With PET-OMat-S (machine-learned potential), we obtain for HfZrTa2N2 (#74) a formation energy of -1.17 eV per atom.
Calculations on V3MoCu4Al4 (#107) with PET-MAD-S 1.6 (machine-learned potential) yield a formation energy of -0.20 eV per atom.
Calculations on GaVO4 (#82) with RPA@r2SCAN (remark: doubtful: it includes the strain energy of another functional's geometry) yield a formation energy of -2.14 eV per atom.
With SevenNet-l3i5+D3(BJ) (machine-learned potential), we obtain for Cd6Se3STe2 (#5) a formation energy of -0.50 eV per atom.
With LDA, we obtain for Al2In2PAsSb2 (#42) a formation energy of -0.22 eV per atom.
With r2SCAN+D3(BJ)-ATM+SOC, we obtain for WMo2Pt (P42/mmc) (remark: doubtful: it includes the strain energy of another functional's geometry) a formation energy of -0.06 eV per atom.
Calculations on In2Ga5Sb7 (#160) with GGA-PBEsol yield a formation energy of -0.09 eV per atom.
Calculations on Mg2Zn3O5 (I4/mmm) with r2SCAN+D3(BJ)-ATM yield a formation energy of -2.15 eV per atom.
Calculations on AuBiO4 (I-4) with MACE-MPA-0 (machine-learned potential) (remark: doubtful: it relaxed to a cell whose proportions differ from the given one's by over 8%) yield a formation energy of -0.48 eV per atom.
With HSE, we obtain for L12 FeCu3 (Pm-3m) (remark: not the ground state) a formation energy of 0.24 eV per atom.
Calculations on LaAuS2 (C2/m) with GGA-PBEsol yield a formation energy of -1.32 eV per atom.
Calculations on MgZnHgCl6 (Cm) with r2SCAN+D3(BJ) yield a formation energy of -1.45 eV per atom.